When AlB4C4Li (P21/c, no. 14) is calculated with the RPA on formation and cohesion (on r²SCAN's orbitals), the RPA cohesive energy is 5.76 eV per atom and the formation energy from exact exchange plus RPA correlation (EXX+RPA) is -0.22 eV per atom.
We ran the RPA on formation and cohesion (on r²SCAN's orbitals) on ZrPt3 intermetallic (R-3m, no. 166) and found that its RPA cohesive energy is 6.77 eV per atom.
We ran the RPA on formation and cohesion (on r²SCAN's orbitals) on Ti2W3Pt (P4/mmm) and found that its RPA cohesive energy is 7.03 eV per atom.
When Ta2Ru3 (C2/m) is calculated with the RPA on formation and cohesion (on r²SCAN's orbitals), the RPA cohesive energy is 7.55 eV per atom and the formation energy from exact exchange plus RPA correlation (EXX+RPA) is -0.37 eV per atom.
When the molybdenum ruthenium phosphide MoRu3P2 (Pmc21, no. 26) is calculated with the RPA on formation and cohesion (on r²SCAN's orbitals), the RPA cohesive energy is 5.96 eV per atom and the formation energy from exact exchange plus RPA correlation (EXX+RPA) is -0.50 eV per atom.
When ordered Sr2Hf0.5Ti0.5O4 (Pbam, no. 55) is calculated with the RPA on formation and cohesion (on r²SCAN's orbitals), the RPA cohesive energy is 5.93 eV per atom.
When orthorhombic SiP (Cmc21) is calculated with the RPA on formation and cohesion (on r²SCAN's orbitals), the RPA cohesive energy is 4.09 eV per atom and the formation energy from exact exchange plus RPA correlation (EXX+RPA) is -0.18 eV per atom. Experiment gives it a formation enthalpy of -62 kJ/mol (298 K, relative to white phosphorus).
When tetragonal zirconium trialuminide is calculated with the RPA on formation and cohesion (on r²SCAN's orbitals), the RPA cohesive energy is 4.42 eV per atom.
When AgCuCdGeSe4 (I-4) is calculated with the RPA on formation and cohesion (on r²SCAN's orbitals), the RPA cohesive energy is 2.93 eV per atom and the formation energy from exact exchange plus RPA correlation (EXX+RPA) is -0.39 eV per atom.
We ran the RPA on formation and cohesion (on r²SCAN's orbitals) on scandium monogermanide (ScGe) (Cmcm, no. 63) and found that its RPA cohesive energy is 4.73 eV per atom and its formation energy from exact exchange plus RPA correlation (EXX+RPA) is -0.83 eV per atom.
When ScHfPt6 intermetallic (Fm-3m, no. 225) is calculated with the RPA on formation and cohesion (on r²SCAN's orbitals), the RPA cohesive energy is 6.61 eV per atom and the formation energy from exact exchange plus RPA correlation (EXX+RPA) is -1.14 eV per atom.
We ran the RPA on formation and cohesion (on r²SCAN's orbitals) on Al3NO3 (R-3m, no. 166) and found that its RPA cohesive energy is 5.95 eV per atom and its formation energy from exact exchange plus RPA correlation (EXX+RPA) is -2.84 eV per atom.